Computed values

SnCdO$_{2}$ (P4mm), at 3 GPa by r²SCAN (remark: doubtful: the average over energy may be far from the value at the Fermi level itself, and can even change the other way) => density of states within about 0.4 eV of the Fermi energy 0.290 states/eV per atom
HgCr2S4 (Fd-3m) by LDA (VWN) => density of states within about 0.4 eV of the Fermi energy 0.274 states/eV per atom, spin polarization around the Fermi energy 86.45 %, largest local spin magnetic moment μ$_{spin}$ 2.792 μ_B; vs experiment: ordered moment = 2.71 μB (for Cr, 4.2 K)